{"formula": "Ba₂GaIr₂", "sg": "C2/c, no. 15", "xc": "DFT-r2SCAN", "mean interband ε2 from 800 to 2500 nm": 19}
{"formula": "TiTaGe2Sb2", "sg": "P4mm", "xc": "DFT-r2SCAN", "mean interband ε2 from 800 to 2500 nm": 17}
{"formula": "AuPtZr", "sg": "Cmcm, no. 63", "xc": "DFT-r2SCAN", "mean interband ε2 from 800 to 2500 nm": 5.9}
{"formula": "BaCuGaGe2", "sg": "I-4m2", "xc": "DFT-r2SCAN", "mean interband ε2 from 800 to 2500 nm": 31}
{"formula": "Sc3Ru2PtGa3", "sg": "P-62m", "xc": "DFT-r2SCAN", "mean interband ε2 from 800 to 2500 nm": 49}
{"formula": "Ca₃NPt", "sg": "Pnma, no. 62", "xc": "DFT-r2SCAN", "mean interband ε2 from 800 to 2500 nm": 8.7}
{"formula": "ScNi2Si", "sg": "P63/mmc", "xc": "DFT-r2SCAN", "mean interband ε2 from 800 to 2500 nm": 27}
{"formula": "Sc6AuP2Se3", "sg": "C2/m", "xc": "DFT-r2SCAN", "mean interband ε2 from 800 to 2500 nm": 24}